* cleavage of adsorbed SiHOC(CF3)(CHC(CF3)(O)) into surface-bound hexafluoroacetylacetonate and SiH on the (100) face of iridium, hfac: hexafluoroacetylacetonate: rev-vdW-DF2 (remark: this method missed its lab check) activation barrier relative to the adsorbed reactant 0.40 eV